DFT results

hafnium nitride (HfN) in Fm-3m, Ru_i migration by RPBE on r²SCAN geometries (remark: not checked against measurements; sensitive to the numerical settings) => migration barrier (in all three dimensions) 0.34 eV, solution energy at the highest saddle (against bulk Ru) 9.03 eV, migration barrier as a true interstitial, never resting on a host atom's site 0.17 eV
cubic BAs in F-43m, N migration by the interstitial mechanism, path: the lowest for long-range travel, charge -1 by r2SCAN (remark: not checked against measurements) => migration barrier 1.43 eV
Mo2C in Pbcn, Co migration by the vacancy mechanism, on Mo's site, paired with a vacancy of Mo, axes a < c < b by optB86b-vdW on r²SCAN geometries (remark: not checked against measurements; a lower path may be missing; activation energies built on it missed their lab check) => migration barrier (along [001]) 2.55 eV, upper bound on the migration barrier (within the (010) plane) 2.86 eV, top of the highest hop in which the guest moves (above the lowest guest-vacancy pair) 1.96 eV
cobalt disilicide (CoSi2) in Fm-3m, W_i migration by PBEsol on r²SCAN geometries (remark: not checked against measurements) => migration barrier (in all three dimensions) 3.04 eV, solution energy at the highest saddle (against bulk W) 3.75 eV
o-hafnia in Pca21, C_i migration, path: the lowest for long-range travel along one line, charge +4 by r2SCAN (remark: not checked against measurements) => migration barrier 0.87 eV
Ti2AlN in P63/mmc, Co_i migration by optB86b-vdW on r²SCAN geometries (remark: not checked against measurements) => migration barrier (within the (001) plane) 0.39 eV, upper bound on the migration barrier (in all three dimensions) 5.21 eV, solution energy at the highest saddle (against bulk Co) 1.59 eV
tantalum (Ta) in Im-3m, vacancy-assisted sodium migration, on the Ta sublattice, in a pair with one Ta vacancy by PBEsol on r²SCAN geometries (remark: not checked against measurements) => migration barrier (in all three dimensions) 0.87 eV, top of the highest hop in which the guest moves (above the lowest guest-vacancy pair) 0.17 eV, solute-vacancy binding energy (positive if they attract) 0.61 eV
HfAl in Cmcm, interstitial Al by r2SCAN (remark: this method missed its lab check on diffusion in compounds) => migration barrier (along a) 0.31 eV, activation energy of diffusion, formation plus migration (along a, stoichiometric crystal at 300 °C) 3.59 eV, migration barrier (along b) 1.61 eV, activation energy of diffusion, formation plus migration (along b, stoichiometric crystal at 300 °C) 4.90 eV, migration barrier (along c) 1.52 eV, activation energy of diffusion, formation plus migration (along c, stoichiometric crystal at 300 °C) 4.80 eV
Al2Lu in Fd-3m, V_Lu center by RPBE (remark: the same calculation in r2SCAN missed its lab check on diffusion in compounds) => migration barrier 0.78 eV, activation energy of diffusion, formation plus migration (stoichiometric crystal at 300 °C) 2.49 eV
TiSi2 in Cmcm, Si vacancy by RPBE (remark: the same calculation in r2SCAN missed its lab check on diffusion in compounds) => migration barrier (along a) 0.80 eV, activation energy of diffusion, formation plus migration (along a, stoichiometric crystal at 300 °C) 1.60 eV, migration barrier counted from the lowest metastable state on its path (along a) 0.52 eV, migration barrier (along b) 1.61 eV, activation energy of diffusion, formation plus migration (along b, stoichiometric crystal at 300 °C) 2.42 eV, migration barrier (along c) 0.26 eV
TaN in P-6m2, Al migration by the vacancy mechanism, on Ta's site, paired with a vacancy of Ta by PBEsol on r²SCAN geometries (remark: not checked against measurements; a structure wasn't relaxed in its final electronic state; activation energies built on it missed their lab check) => migration barrier (within the (001) plane) 3.37 eV, upper bound on the migration barrier (in all three dimensions) 4.15 eV, top of the highest hop in which the guest moves (above the lowest guest-vacancy pair) 1.17 eV
ruthenium aluminide (RuAl) in Pm-3m, vacancy-assisted cobalt migration, on the Ru sublattice, in a pair with one Ru vacancy by RPBE on r²SCAN geometries (remark: not checked against measurements; an upper bound; activation energies built on it missed their lab check) => migration barrier (in all three dimensions) 2.06 eV, top of the highest hop in which the guest moves (above the lowest guest-vacancy pair) 1.99 eV
osmium (Os) in P63/mmc, vacancy-assisted ruthenium migration, on the Os sublattice, in a pair with one Os vacancy by RPBE on r²SCAN geometries (remark: not checked against measurements) => migration barrier (within the (001) plane) 3.00 eV, upper bound on the migration barrier (in all three dimensions) 3.15 eV, top of the highest hop in which the guest moves (above the lowest guest-vacancy pair) 2.72 eV, solute-vacancy binding energy (positive if they attract) 0.04 eV
the Hf vacancy on Hf/Si-terminated CuAl2-type Hf2Si(211), ideal cut, lowest-energy termination by RPBE (remark: the same calculation in r2SCAN missed its lab check on pure metals' adatoms; its lowest form is Si vacancy plus Si on Hf's site; a lower path may exist; this ideal face wouldn't be stable in equilibrium) => migration barrier (across [-111]) 2.84 eV, activation energy of diffusion, formation plus migration (across [-111], stoichiometric crystal at 300 °C) 3.39 eV, migration barrier counted from the lowest metastable state on its path (across [-111]) 2.67 eV
diffusion of the Al vacancy in bulk Al3Sc by r2SCAN (remark: this method missed its lab check) => migration barrier 1.05 eV
B31 nickel monosilicide, F_i migration, path: the lowest for long-range travel along one line by r2SCAN (remark: not checked against measurements) => migration barrier 0.68 eV